Positive charge carriers (holes) in Ba2Ca2Sb2S (I4/mmm) was studied in HSE06+SOC, where its Seebeck coefficient at 300 K and a carrier concentration of 1e+18 cm⁻³ equals 407 uV/K, its Seebeck coefficient at 300 K and a carrier concentration of 1e+19 cm⁻³ equals 223 uV/K, its Seebeck coefficient at 300 K and a carrier concentration of 1e+20 cm⁻³ equals 96 uV/K and its Seebeck coefficient at 300 K and a carrier concentration of 1e+21 cm⁻³ equals 17 uV/K.